[TASK] nitrogen vacancy near the Si3N4/GaN(1-100) interface, distance into GaN from interface 2: 0.5 Å, first coordination shell of 3 Ga and 1 Si (remark: one site in one model; a metastable level in HSE06; includes a wider rearrangement of the stack; involves a charge at which the stack's own anions bond to each other; not converged with the cell's size; the same calculation in HSE06 missed its lab check): transition level above valence band of GaN (+3/+2) = 1.27 eV
[DFT (r2SCAN)] interstitial H near SiO2 on polar GaN faces, 1.8 Å from interface 1 into the amorphous SiO2 layer, Ga-polar GaN(0001) in contact with a-SiO2, +1 charge state bonded to 1 O, -1 charge state bonded to 1 Si (remark: one site in one model; includes a wider rearrangement of the stack; its depth differs with its charge; the same calculation in HSE06 missed its lab check): transition level above valence band of GaN (+1/-1) = 1.89 eV
[DFT (r2SCAN)] nitrogen vacancy near the Al2O3/GaN(0001) interface, interface 1 (Al2O3 on Ga-polar GaN(0001)), 1.5 Å into the GaN (remark: one site in one model; a metastable level in HSE06; the defect moves or rebonds away from this site; includes a wider rearrangement of the stack; the same calculation in HSE06 missed its lab check): transition level above valence band of GaN (+3/+2) = 1.79 eV
[TASK] V_Ga near the interface of pseudomorphic Al0.25Ga0.75N on GaN(0001), 6.2 Å deep in GaN from interface 1, the Ga-polar (0001) face of GaN in contact with Al0.25Ga0.75N, 4-fold N coordinated (remark: one site in one model; the same calculation in HSE06 missed its lab check): transition level above valence band of GaN (0/-1) = 0.89 eV, transition level above valence band of GaN (-1/-2) = 1.31 eV, transition level above valence band of GaN (-2/-3) = 1.74 eV
[DFT (r2SCAN)] interstitial H near the Al2SiO5/GaN(0001) interface, 2.5 Å into the amorphous Al2SiO5 from interface 1, the Ga face, (0001), of GaN against Al2SiO5, bonded to 1 O at charge +1, bonded to 1 Al + 1 Si at charge -1 (remark: one site in one model; a metastable level in HSE06; includes a wider rearrangement of the stack; the same calculation in HSE06 missed its lab check): transition level above valence band of GaN (0/-1) = 0.64 eV
[HISS] Ga vacancy near the interface of a HfO2 layer on a GaN(0001) substrate, 1.6 Å deep in GaN from interface 2, the N-polar (000-1) face of GaN in contact with HfO2, 4-fold N coordinated (remark: one site in one model; a metastable level in HSE06; the defect moves or rebonds away from this site; includes a wider rearrangement of the stack; not converged with the cell's size; the same calculation in HSE06 missed its lab check): transition level above valence band of GaN (+4/+3) = 1.60 eV
[TASK] V_Ga near the interface of pseudomorphic Al0.5Ga0.5N on GaN(0001), 3.6 Å deep in GaN from interface 1, the Ga-polar (0001) face of GaN in contact with Al0.5Ga0.5N, 4-fold N coordinated (remark: one site in one model; the same calculation in HSE06 missed its lab check): transition level above valence band of GaN (0/-1) = 0.87 eV, transition level above valence band of GaN (-1/-2) = 1.31 eV, transition level above valence band of GaN (-2/-3) = 1.73 eV